Calculated properties

Calculations on CHNH2(a) → NH2(a) + CH(a) on the ruthenium (0001) surface with RPBE//rev-vdW-DF2 yield an activation barrier from the adsorbed reactant of 0.88 eV.
With RPBE//rev-vdW-DF2, we obtain for C2H5(a) → C2H4(a) + H(a) on CoAl(110)-Al/Co an activation barrier from the adsorbed reactant of 0.32 eV.
Calculations on the elementary step RhHCl2* + * → RhCl2* + H* on Rh(111) with RPBE//rev-vdW-DF2 yield an activation barrier from the adsorbed reactant of 0.02 eV.
With RPBE//rev-vdW-DF2, we obtain for the reaction CF2C(O)CHC(CF3)O* → CF3CCHC(CF2)O* + O* on Al-terminated θ-CuAl2(001) (remark: further bonds break past the saddle) an activation barrier from the adsorbed reactant of 0.25 eV.
With rev-vdW-DF2, we obtain for (CH3)2NNH2(a) → CH3N(CH3)NH(a) + H(a) on HfN(100)-Hf/N (remark: this method missed its lab check; the program warned about an electronic state; the barrier may be too low, as DFT didn't follow the whole path) an activation barrier from the adsorbed reactant of 0.62 eV and an energy of the transition state relative to the gas-phase reactant of -0.81 eV.
Calculations on the reaction Mo(NH3)Cl2* → Mo(NH2)Cl2* + H* on Mo/N-terminated β-Mo2N(001) with rev-vdW-DF2 (remark: this method missed its lab check; a much lower path may exist) yield an activation barrier from the adsorbed reactant of 1.28 eV.
With rev-vdW-DF2, we obtain for the elementary step SiH3SiH* → SiH3* + SiH* on CoSi(100) with mixed Co/Si termination (remark: this method missed its lab check) an activation barrier from the adsorbed reactant of 0.37 eV.
Calculations on the reaction Ni(iPr-dad)* → Ni(CH3CH(CH3)NCHCHNC(CH3)CH3)* + H* on Ni(111) (iPr-dad: 1,4-diisopropyl-1,4-diazabutadiene) with rev-vdW-DF2 (remark: this method missed its lab check) yield an activation barrier from the adsorbed reactant of 0.56 eV.